{"compound": "Sc2BiTe", "space_group": "Pbcm", "system": "gap: HSE06", "method": "Meep, on r2SCAN+rVV10", "mask's difference in best focus between two pitches [nm]": 8.3, "contrast of the mask's dense lines [%]": 93.8}
{"compound": "Co3Al2B2", "space_group": "Cmmm", "system": "gap: HSE06", "method": "Meep, on r2SCAN", "mask's difference in best focus between two pitches [nm]": 5.5, "contrast of the mask's dense lines [%]": 97.2}
{"compound": "Ca4Au", "space_group": "C2/m", "system": "gap: HSE06", "method": "an index that was given by hand", "remark": "with an index that was given by hand", "mask's difference in best focus between two pitches [nm]": 10.5, "thickness for an optical density of 3 at 193 nm [nm]": 79, "contrast of the mask's dense lines [%]": 95.4, "film's refractive index n at 193 nm": 1.20, "film's extinction coefficient k at 193 nm": 1.41}
{"compound": "Co3Ni8", "space_group": "C2/m", "system": "gap: HSE06", "method": "Meep, on PBEsol", "mask's difference in best focus between two pitches [nm]": 10.6, "contrast of the mask's dense lines [%]": 92.5}
{"compound": "TiVN2", "space_group": "R-3m", "system": "gap: HSE06", "method": "Meep, on PBEsol", "mask's difference in best focus between two pitches [nm]": 5.2, "contrast of the mask's dense lines [%]": 96.7}
{"compound": "UIrGe", "space_group": "Pnma", "system": "gap: HSE06", "method": "Meep, on r2SCAN", "mask's difference in best focus between two pitches [nm]": 6.4, "contrast of the mask's dense lines [%]": 95.3}
{"compound": "GaSnBi", "space_group": "I4mm", "system": "gap: HSE06", "method": "an index that was given by hand", "remark": "with an index that was given by hand", "mask's difference in best focus between two pitches [nm]": 13.5, "thickness for an optical density of 3 at 193 nm [nm]": 59, "contrast of the mask's dense lines [%]": 92.9, "film's refractive index n at 193 nm": 1.00, "film's extinction coefficient k at 193 nm": 1.93}
{"compound": "Y5Sn3", "space_group": "P6_3/mcm", "system": "gap: HSE06", "method": "Meep, on r2SCAN", "mask's difference in best focus between two pitches [nm]": 10.9, "contrast of the mask's dense lines [%]": 92.6}
{"compound": "Sr2RhO3", "space_group": "Immm", "system": "gap: HSE06", "method": "an index that was given by hand", "remark": "with an index that was given by hand", "mask's difference in best focus between two pitches [nm]": 21.0, "thickness for an optical density of 3 at 193 nm [nm]": 219, "contrast of the mask's dense lines [%]": 100, "film's refractive index n at 193 nm": 2.55, "film's extinction coefficient k at 193 nm": 0.47}
{"compound": "C15 GdCo2", "system": "gap: HSE06", "method": "an index that was given by hand", "remark": "with an index that was given by hand", "mask's difference in best focus between two pitches [nm]": 11.1, "thickness for an optical density of 3 at 193 nm [nm]": 65, "contrast of the mask's dense lines [%]": 94.5, "film's refractive index n at 193 nm": 1.20, "film's extinction coefficient k at 193 nm": 1.70}
{"compound": "Ba3CaPd", "space_group": "Cm", "system": "gap: HSE06", "method": "Meep, on r2SCAN", "mask's difference in best focus between two pitches [nm]": 21.1, "contrast of the mask's dense lines [%]": 96.9}
{"compound": "La2C", "space_group": "R-3m", "system": "gap: HSE06", "method": "an index that was given by hand", "remark": "with an index that was given by hand", "mask's difference in best focus between two pitches [nm]": 8.0, "thickness for an optical density of 3 at 193 nm [nm]": 97, "contrast of the mask's dense lines [%]": 97.6, "film's refractive index n at 193 nm": 1.33, "film's extinction coefficient k at 193 nm": 1.13}